Al3Sc2In2N7 (space group I4/mmm) (-1.5% biaxial strain in the (001) plane) was studied in DFT-r2SCAN, where its lattice constant a equals 3.088 Å, its lattice constant c equals 30.69 Å, its density equals 5.658 g/cm³, its mean distance to the nearest neighbour equals 2.070 Å, its shortest distance from N to its first shell of neighbours equals 1.921 Å and its longest distance from N to its first shell of neighbours equals 2.458 Å.

Cr4Al11 (space group P-1) (at 8 GPa) was studied in PBEsol+DMFT (remark: doubtful: the cells may differ in a second way, such as a distortion that only some of them made, so their differences needn't come from the stated change), where its largest lasting moment of a d shell in the paramagnet equals 0.502 μB and its largest instantaneous moment of a d shell equals 2.023 μB.